Calculated properties

ordered Ba0.75Sr0.25 (100) surface [C2/m], 15.3 Å thick film by DFT-PBEsol => DOS near EF (about ±0.2 eV) 1.676 states/eV per atom